{"formula": "clean Ni(111)", "case": "ordered monolayer of the phosphonic acid C11H25O4P (R-PO(OH)2 → RPO3H* + ½ H2, R = 11-hydroxyundecyl), 3.85 molecules per nm², 1 per cell", "xc": "rev-vdW-DF2", "remark": "this kind of calculation missed its lab check; such changes were mostly too negative", "work function shift ΔΦ on coating [eV]": -1.66}
{"formula": "bare CoSi2(111), ending in a Si-Co-Si trilayer", "case": "ordered monolayer of the amine C12H27N (R-NH2 → RNH2*, R = dodecyl), 3.28 molecules per nm², 2 per cell", "xc": "r²SCAN+rVV10 on rev-vdW-DF2 geometries", "remark": "this kind of calculation missed its lab check; such changes were mostly too negative", "work function shift ΔΦ on coating [eV]": -2.93}
{"formula": "pristine RuAl(110)", "case": "ordered monolayer of the thiol C11H25NS (R-SH → RS* + ½ H2, R = 11-aminoundecyl), 3.99 molecules per nm², 1 per cell", "xc": "rev-vdW-DF2", "remark": "this kind of calculation missed its lab check; r2SCAN+rVV10's magnetism here may be an artefact; such changes were mostly too negative", "work function shift ΔΦ on coating [eV]": -0.44}
{"formula": "bare tetragonal SrTiO3(001), SrO-ended", "case": "ordered monolayer of the carboxylic acid C7H6O2 (R-COOH → RCOO* + H*, R = phenyl, H* on a surface anion), 2.2 molecules per nm², 2 per cell", "xc": "rev-vdW-DF2", "remark": "this kind of calculation missed its lab check; such changes were mostly too negative", "surface-dipole contribution to the work function change on coating (vacuum-level step, no band bending) [eV]": 1.70}
{"formula": "bare NiAl(110)", "case": "ordered monolayer of the amine C8H19N (R-NH2 → RNH2*, R = octyl), 3.46 molecules per nm², 2 per cell", "xc": "BEEF-vdW on rev-vdW-DF2 geometries", "remark": "this kind of calculation missed its lab check; such changes were mostly too negative", "work function shift ΔΦ on coating [eV]": -2.50}
{"formula": "clean Al(111)", "case": "ordered monolayer of the thiol C10H5F17S (R-SH → RS* + ½ H2, R = 1H,1H,2H,2H-perfluorodecyl), 3.63 molecules per nm², 1 per cell", "xc": "rev-vdW-DF2", "remark": "this kind of calculation missed its lab check; such changes were mostly too negative; a thicker slab binds a little more weakly", "work function shift ΔΦ on coating [eV]": 0.48}
{"formula": "uncoated rutile-phase TiO₂(110)", "case": "ordered monolayer of the thiol C7H8S (R-SH → RS* + H*, R = benzyl, H* on a surface anion), 2.61 molecules per nm², 1 per cell", "xc": "rev-vdW-DF2", "remark": "this kind of calculation missed its lab check; sensitive to the slab's thickness; such changes were mostly too negative", "surface-dipole contribution to the work function change on coating (vacuum-level step, no band bending) [eV]": -0.58}
{"formula": "bare MgO(100)", "case": "ordered monolayer of C6H6O (R-OH → RO* + H*, R = phenyl, H* on a surface anion), 3.79 molecules per nm², 2 per cell", "xc": "optB88-vdW on rev-vdW-DF2 geometries", "remark": "this kind of calculation missed its lab check; such changes were mostly too negative; protons moved, so the layer isn't quite the equation's product", "surface-dipole contribution to the work function change on coating (vacuum-level step, no band bending) [eV]": 0.69}